Task: estimate the r2SCAN, quasi-harmonic to first order result for gold scandium oxide (AuScO2) (R-3m).
Answer: direction-averaged linear expansion coefficient α_L(300 K) computed with the r2SCAN functional 5.6 ×10⁻⁶ K⁻¹, average linear thermal expansion coefficient from 300 to 1000 K calculated with r2SCAN 6.9 ×10⁻⁶ K⁻¹, r2SCAN-calculated mean Grüneisen constant at 300 K 0.98 and constant-volume thermal pressure coefficient at 300 K from the r2SCAN functional 2.36 MPa/K

Task: estimate the r2SCAN, quasi-harmonic to first order result for NiGe2O6 (P42/mnm).
Answer: direction-averaged linear expansion coefficient α_L(300 K) computed with the r2SCAN functional 5.4 ×10⁻⁶ K⁻¹, average linear thermal expansion coefficient from 300 to 1000 K calculated with r2SCAN 7.2 ×10⁻⁶ K⁻¹, r2SCAN-calculated mean Grüneisen constant at 300 K 1.24 and constant-volume thermal pressure coefficient at 300 K from the r2SCAN functional 3.83 MPa/K

Task: estimate the r2SCAN, quasi-harmonic to first order result for lithium vanadium ruthenium silicide (LiVRuSi) (F-43m).
Answer: direction-averaged linear expansion coefficient α_L(300 K) computed with the r2SCAN functional 7.7 ×10⁻⁶ K⁻¹, average linear thermal expansion coefficient from 300 to 1000 K calculated with r2SCAN 8.8 ×10⁻⁶ K⁻¹, r2SCAN-calculated mean Grüneisen constant at 300 K 1.57 and constant-volume thermal pressure coefficient at 300 K from the r2SCAN functional 4.33 MPa/K

Task: estimate the r2SCAN, quasi-harmonic to first order result for Pd3Cu3Sn2 (P-6m2).
Answer: direction-averaged linear expansion coefficient α_L(300 K) computed with the r2SCAN functional 17.8 ×10⁻⁶ K⁻¹, average linear thermal expansion coefficient from 300 to 1000 K calculated with r2SCAN 18.3 ×10⁻⁶ K⁻¹, r2SCAN-calculated mean Grüneisen constant at 300 K 2.79 and constant-volume thermal pressure coefficient at 300 K from the r2SCAN functional 7.41 MPa/K

Task: estimate the r2SCAN, quasi-harmonic to first order result for pyrochlore La2Hf2O7 (Fd-3m).
Answer: direction-averaged linear expansion coefficient α_L(300 K) computed with the r2SCAN functional 9.0 ×10⁻⁶ K⁻¹, average linear thermal expansion coefficient from 300 to 1000 K calculated with r2SCAN 10.0 ×10⁻⁶ K⁻¹, r2SCAN-calculated mean Grüneisen constant at 300 K 1.97 and constant-volume thermal pressure coefficient at 300 K from the r2SCAN functional 4.65 MPa/K
When it is measured, the linear thermal expansion coefficient is 8.76 10⁻⁶/K.

Task: estimate the r2SCAN, quasi-harmonic to first order result for scandium aluminum selenide (ScAl3Se6) (P-31c).
Answer: direction-averaged linear expansion coefficient α_L(300 K) computed with the r2SCAN functional 11.9 ×10⁻⁶ K⁻¹, average linear thermal expansion coefficient from 300 to 1000 K calculated with r2SCAN 12.5 ×10⁻⁶ K⁻¹, r2SCAN-calculated mean Grüneisen constant at 300 K 0.41 and constant-volume thermal pressure coefficient at 300 K from the r2SCAN functional 0.46 MPa/K

Q: What does r2SCAN, quasi-harmonic to first order give for hafnium cobalt tin antimonide (Hf2Co2SnSb) (P-4m2)?
A: The direction-averaged linear expansion coefficient α_L(300 K) computed with the r2SCAN functional is 8.1 ×10⁻⁶ K⁻¹, the average linear thermal expansion coefficient from 300 to 1000 K calculated with r2SCAN is 8.2 ×10⁻⁶ K⁻¹, the r2SCAN-calculated mean Grüneisen constant at 300 K is 1.55 and the constant-volume thermal pressure coefficient at 300 K from the r2SCAN functional is 3.35 MPa/K.

Q: What does r2SCAN+rVV10, quasi-harmonic to first order give for Al2GeTe (I-42d)?
A: The direction-averaged linear expansion coefficient α_L(300 K) computed with the r2SCAN functional is 5.9 ×10⁻⁶ K⁻¹, the average linear thermal expansion coefficient from 300 to 1000 K calculated with r2SCAN is 6.7 ×10⁻⁶ K⁻¹, the r2SCAN-calculated mean Grüneisen constant at 300 K is 0.71, the constant-volume thermal pressure coefficient at 300 K from the r2SCAN functional is 1.01 MPa/K, the α_a (300 K, r2SCAN) is 6.5 ×10⁻⁶ K⁻¹ and the r2SCAN b-axis CTE at 300 K is 6.5 ×10⁻⁶ K⁻¹.

Task: estimate the r2SCAN, quasi-harmonic to first order result for Al3BS6 (P63).
Answer: direction-averaged linear expansion coefficient α_L(300 K) computed with the r2SCAN functional 6.1 ×10⁻⁶ K⁻¹, average linear thermal expansion coefficient from 300 to 1000 K calculated with r2SCAN 7.1 ×10⁻⁶ K⁻¹, r2SCAN-calculated mean Grüneisen constant at 300 K 0.41 and constant-volume thermal pressure coefficient at 300 K from the r2SCAN functional 0.58 MPa/K

Task: estimate the r2SCAN, quasi-harmonic to first order result for YIn2 intermetallic (I41/amd).
Answer: direction-averaged linear expansion coefficient α_L(300 K) computed with the r2SCAN functional 16.4 ×10⁻⁶ K⁻¹, average linear thermal expansion coefficient from 300 to 1000 K calculated with r2SCAN 16.8 ×10⁻⁶ K⁻¹, r2SCAN-calculated mean Grüneisen constant at 300 K 1.79 and constant-volume thermal pressure coefficient at 300 K from the r2SCAN functional 2.88 MPa/K

Task: estimate the r2SCAN+rVV10, quasi-harmonic to first order result for NbRhGe (F-43m).
Answer: direction-averaged linear expansion coefficient α_L(300 K) computed with the r2SCAN functional 5.9 ×10⁻⁶ K⁻¹, average linear thermal expansion coefficient from 300 to 1000 K calculated with r2SCAN 6.3 ×10⁻⁶ K⁻¹, r2SCAN-calculated mean Grüneisen constant at 300 K 1.55 and constant-volume thermal pressure coefficient at 300 K from the r2SCAN functional 3.42 MPa/K

Q: What does r2SCAN, quasi-harmonic to first order give for La3Se4 (I-43d)?
A: The direction-averaged linear expansion coefficient α_L(300 K) computed with the r2SCAN functional is 16.7 ×10⁻⁶ K⁻¹, the average linear thermal expansion coefficient from 300 to 1000 K calculated with r2SCAN is 17.2 ×10⁻⁶ K⁻¹, the r2SCAN-calculated mean Grüneisen constant at 300 K is 2.16 and the constant-volume thermal pressure coefficient at 300 K from the r2SCAN functional is 3.29 MPa/K.